r²SCAN run on Lu2CdS4 (space group Fd-3m), at 300 K finished: κ_ph = 7.3 W m⁻¹ K⁻¹, lattice contribution to thermal conductivity in the isotopically pure limit = 7.4 W m⁻¹ K⁻¹, lattice thermal conductivity κ_L for 100 nm grains = 2.9 W m⁻¹ K⁻¹, phonon thermal diffusivity D_ph = 4.6 mm²/s, volumetric heat capacity at constant volume = 1.59 MJ/(m³ K), heat-capacity-weighted anharmonic phonon linewidth as a percentage of frequency = 1.6
r²SCAN run on trigonal AgTaTeO6 (space group P-31c), at 300 kelvin finished: median group velocity of heat-carrying phonons along the direction of lowest thermal conductivity = 1.1 km s⁻¹, median τ_ph (heat carriers, lowest-κ direction) = 6.0 ps